Calculated properties

At the DFT (r2SCAN) level, NaSc₂Nb₄Co [P4/nmm] shows a largest atom-resolved magnetic moment of 1.42 Bohr magnetons, a volume magnetization μ0M of 0.00 T, a magnitude of the spin polarisation of the Fermi-level density of states of 0.00 % and a FM stabilisation energy against the most favourable competing order of -7 meV per magnetic atom. According to r2SCAN+rVV10, Rb₂GdScO₄ [P2/c] has a largest atom-resolved magnetic moment of 6.85 Bohr magnetons, a volume magnetization μ0M of 0.00 T and a FM stabilisation energy against the most favourable competing order of -2 meV per magnetic atom. At the DFT (r2SCAN) level, CaNiPt₄ [P6̄m2] shows a largest atom-resolved magnetic moment of 0.48 Bohr magnetons, a volume magnetization μ0M of 0.00 T, a magnitude of the spin polarisation of the Fermi-level density of states of 0.00 % and a FM stabilisation energy against the most favourable competing order of -4 meV per magnetic atom. At the r2SCAN+U level, Li₃CuF₆ [R3̄] (remark: the magnetic order is undecided) shows a largest atom-resolved magnetic moment of 1.23 Bohr magnetons, a volume magnetization μ0M of 0.00 T and a FM stabilisation energy against the most favourable competing order of -1 meV per magnetic atom. According to r2SCAN+rVV10, EuBi₆Ge₅Te₁₅ [P31m] (remark: the magnetic order is undecided) has a largest atom-resolved magnetic moment of 6.84 Bohr magnetons, a volume magnetization μ0M of 0.09 T and a FM stabilisation energy against the most favourable competing order of 0.0 meV per magnetic atom. At the DFT (r2SCAN) level, Ce2Si2S7 [P-1] (remark: the magnetic order is undecided) shows a largest atom-resolved magnetic moment of 1.01 Bohr magnetons, a volume magnetization μ0M of 0.00 T and a FM stabilisation energy against the most favourable competing order of -1 meV per magnetic atom. At the DFT (r2SCAN) level, Ag8ZnGa7O16 [R-3m] (remark: the magnetic order is undecided) shows a largest atom-resolved magnetic moment of 0.07 Bohr magnetons, a volume magnetization μ0M of 0.03 T, a magnitude of the spin polarisation of the Fermi-level density of states of 43 % and a FM stabilisation energy against the most favourable competing order of 3 meV per magnetic atom. According to r2SCAN+rVV10, CuNbF₈ [Cmmm] has a largest atom-resolved magnetic moment of 1.08 Bohr magnetons and a volume magnetization μ0M of 0.19 T. At the DFT (r2SCAN) level, ScMnCo2 [Fm-3m] shows a largest atom-resolved magnetic moment of 3.24 Bohr magnetons, a volume magnetization μ0M of 0.98 T, a magnitude of the spin polarisation of the Fermi-level density of states of 42 % and a FM stabilisation energy against the most favourable competing order of 72 meV per magnetic atom. According to r2SCANh, MoZn4In7Sn4P15Cl [P1] has a largest atom-resolved magnetic moment of 1.84 Bohr magnetons and a volume magnetization μ0M of 0.00 T. According to DFT (r2SCAN), FeSi-type CoGe (remark: the magnetic order is undecided) has a largest atom-resolved magnetic moment of 0.50 Bohr magnetons, a volume magnetization μ0M of 0.00 T, a magnitude of the spin polarisation of the Fermi-level density of states of 0.00 % and a FM stabilisation energy against the most favourable competing order of -3 meV per magnetic atom. According to DFT (r2SCAN), MnCdZn14Ge16As24P8 [P1] has a largest atom-resolved magnetic moment of 4.03 Bohr magnetons, a volume magnetization μ0M of 0.00 T and a FM stabilisation energy against the most favourable competing order of -3 meV per magnetic atom. According to r2SCAN+U, Mg₇Mn₅Fe₅Ge₆O₃₂ [P1̄] has a largest atom-resolved magnetic moment of 4.12 Bohr magnetons, a volume magnetization μ0M of 0.00 T and a FM stabilisation energy against the most favourable competing order of -112 meV per magnetic atom. When Mn3ZnN (Pm-3m) is measured, the ordered moment is 0.617 μB (cubic, for Mn, 4.2 K, Mn I site). At the DFT (r2SCAN) level, antiperovskite Mn3ZnN [Pm-3m] shows a largest atom-resolved magnetic moment of 3.02 Bohr magnetons, a volume magnetization μ0M of 0.00 T, a magnitude of the spin polarisation of the Fermi-level density of states of 0.00 % and a FM stabilisation energy against the most favourable competing order of -23 meV per magnetic atom. At the DFT (r2SCAN) level, MgNiPt2 [I4/mmm] shows a largest atom-resolved magnetic moment of 1.06 Bohr magnetons, a volume magnetization μ0M of 0.28 T, a magnitude of the spin polarisation of the Fermi-level density of states of 57 % and a FM stabilisation energy against the most favourable competing order of 7 meV per magnetic atom. At the DFT (r2SCAN) level, Ce₂TaC₂ [Immm] (remark: the magnetic order is undecided) shows a largest atom-resolved magnetic moment of 0.37 Bohr magnetons, a volume magnetization μ0M of 0.14 T, a magnitude of the spin polarisation of the Fermi-level density of states of 35 % and a FM stabilisation energy against the most favourable competing order of 0.0 meV per magnetic atom.